Simulation summary

Neutral V_O in dysprosium thulium oxide DyTm3O6 (space group Ia-3) (O-rich) was studied in DFT (r2SCAN), where its formation energy E_f equals 7.21 eV. Within DFT (r2SCAN), neutral V_N in manganese uranium nitride MnU4N8 (space group P-1) (N-rich) is found to have a formation energy E_f of 0.73 eV. Within DFT (r2SCAN), neutral V_N in molybdenum nickel gallium nitride Mo6Ni3GaN2 (space group P21) (N-rich) is found to have a formation energy E_f of 1.36 eV. Neutral V_O in BiO6SbSr (space group P312) (O-rich) was studied in r2SCAN+rVV10, where its formation energy E_f equals 2.34 eV. Within r2SCANh, a neutral O vacancy in MnHfO3 (space group R3c) (O-rich) is found to have a formation energy E_f of 6.55 eV. Within DFT (r2SCAN), a neutral Lu vacancy in Lu16O23 (space group P1) (Lu-rich) is found to have a formation energy E_f of 4.61 eV. Neutral V_Zn in cesium zinc indium selenide Cs7Zn12InSe16 (space group P1) (Zn-rich) was studied in r2SCAN+rVV10, where its formation energy E_f equals 0.33 eV. Within r2SCAN+rVV10, neutral V_Te in Ba11Sb4Te5 (space group Cc) (Te-rich) is found to have a formation energy E_f of 4.51 eV. A neutral Se vacancy in PtGeSe4 (space group P2/m) (Se-rich) was studied in r2SCAN+D4, where its formation energy E_f equals 1.66 eV. Within hybrid DFT (HSE06), neutral V_O in double perovskite AlCa2NbO6 (O-rich) is found to have a formation energy E_f of 6.62 eV. A neutral O vacancy in Ba4W3TeO16 (space group P-4) (O-rich) was studied in DFT (r2SCAN), where its formation energy E_f equals 1.33 eV. Neutral V_O in inverse spinel nickel(II) aluminate (space group P4122) (O-rich) was studied in r2SCAN+U, where its formation energy E_f equals 6.34 eV. Neutral V_O in AsBK2MnO6 (space group P21) (O-rich) was studied in r2SCAN+U, where its formation energy E_f equals 2.56 eV. Within DFT (r2SCAN), neutral V_Co in cobalt copper aluminum silicide Co21Cu6Al23Si4 (space group P-43m) (Co-rich) is found to have a formation energy E_f of 0.46 eV. Neutral V_N in zirconium cadmium nitride Zr36Cd18N19 (space group P3m1) (N-rich) was studied in DFT (r2SCAN), where its formation energy E_f equals 0.70 eV. Within r2SCAN+D4, a neutral Te vacancy in YBiThTe2 (space group R3m) (Te-rich) is found to have a formation energy E_f of 3.29 eV. A neutral N vacancy in Hf2GaN (space group P63/mmc) (N-rich) was studied in DFT (r2SCAN), where its formation energy E_f equals 4.60 eV. Neutral V_Tl in thallium yttrium tungsten oxide TlYW2O8 (space group I-4) (Tl-rich) was studied in DFT (r2SCAN), where its formation energy E_f equals 1.43 eV. A neutral O vacancy in K2CaOsO6 (space group Fm-3m) (O-rich) was studied in r2SCAN+U, where its formation energy E_f equals 1.47 eV. Within DFT (r2SCAN), neutral V_Y in yttrium cobalt osmium silicide Y2CoOs3Si4 (space group P42/mcm) (Y-rich) is found to have a formation energy E_f of 5.14 eV. Neutral V_O in silver protactinium oxide AgPaO3 (space group R-3c) (O-rich) was studied in DFT (r2SCAN), where its formation energy E_f equals 4.53 eV. Within DFT (r2SCAN), neutral V_O in Li2HfO3 (lithium metahafnate) (space group C2/c) (O-rich) is found to have a formation energy E_f of 7.22 eV. Neutral V_Te in strontium lead telluride SrPbTe2 (space group R-3m) (Te-rich) was studied in r2SCAN+rVV10, where its formation energy E_f equals 3.30 eV. Neutral V_Mn in zinc manganese telluride Zn2MnTe3 (space group Cmc21) (Mn-rich) was studied in DFT (r2SCAN), where its formation energy E_f equals 2.67 eV.